Simulation summary

[r2SCAN meta-GGA] TaMnPt2 (P4/mmm, No. 123): magnetization = 0.38 T, degree of spin polarisation at the Fermi energy = -66 %
[r2SCAN shifted to the HSE06 gap] cesium persulfate (P21/c, No. 14): long-wavelength index of refraction = 1.56, optical permittivity ε_opt = 2.43, n at 589 nm = 1.57, optical birefringence (λ → ∞) = 0.088, birefringence at a wavelength of 589 nm = 0.094, Vd = 72
[r2SCAN+U+rVV10 shifted to the HSE06 gap] Cs2MnGeBr6 (Fm-3m, No. 225): long-wavelength index of refraction = 2.09, optical permittivity ε_opt = 4.37, n at 589 nm = 2.21, Vd = 11, direct absorption onset at α = 1 μm⁻¹ = 3.11 eV, calculated absorption threshold measured from the band-gap energy = 0.33 eV
[r2SCAN meta-GGA] ZrTiIr2As2 (Pm): average QTAIM atomic volume of Zr = 13.6 Å3, average QTAIM atomic volume of Ti = 10.3 Å3, average QTAIM atomic volume of Ir = 22.5 Å3, average QTAIM atomic volume of As = 19.9 Å3
[r2SCAN meta-GGA] Y3Mg2Au3Cd (Amm2, No. 38): ε2 at 0.5 eV excluding the intraband (Drude) term = 72, ε2 at 0.75 eV excluding the intraband (Drude) term = 47, ε2 at 1 eV excluding the intraband (Drude) term = 29, ε2 at 1.25 eV excluding the intraband (Drude) term = 22, ε2 at 1.5 eV excluding the intraband (Drude) term = 18, ε2 at 2 eV excluding the intraband (Drude) term = 20
[r2SCAN+rVV10] K2AuSb (Cmcm, No. 63), antimony-121 Mössbauer spectra: Sb isomer shift δ (vs. InSb) = 1.05 mm/s, quadrupole coupling eQV_zz at the Sb site = 6.26 mm/s, main component Vzz of the EFG tensor at Sb = -14.3 ×10²¹ V/m², EFG asymmetry (Sb) = 0.08
[r2SCAN meta-GGA] Sc2MnRu5Si2 (P4/mbm): calculated energy gap = 0.00 eV
[r2SCAN meta-GGA] Ca3Pd2Sb3 (Cmcm, No. 63): L* = 72, a* = -1, b* (CIELAB color) = 1, CIELAB chroma C* = 1